ZrIr (space group Cmcm, no. 63) was studied in r²SCAN + SOC + Boltzmann transport (remark: the same calculation in r2SCAN missed its lab check), where its electrical resistivity due to phonon scattering at 295 K, current along a equals 8.56 micro-ohm cm, its phonon-limited electrical resistivity along b at 295 K equals 55.6 micro-ohm cm, its electrical resistivity due to phonon scattering at 295 K, current along c equals 18.6 micro-ohm cm and its phonon-limited electrical resistivity at 295 K, averaged over directions equals 15.9 micro-ohm cm.

Within RPBE + Boltzmann transport with electron-phonon scattering, AlB2-type TiB$_2$ (remark: the same calculation in r2SCAN missed its lab check) is found to have an electrical resistivity due to phonon scattering at 295 K, current along a of 6.39 micro-ohm cm, an electrical resistivity due to phonon scattering at 295 K, current along c of 8.23 micro-ohm cm, a phonon-limited resistivity 3/Tr(σ) at 295 K of 6.91 micro-ohm cm and a carrier mean free path of the electrons at 295 K, as the ρλ product over the electron-phonon resistivity of 33.4 nm.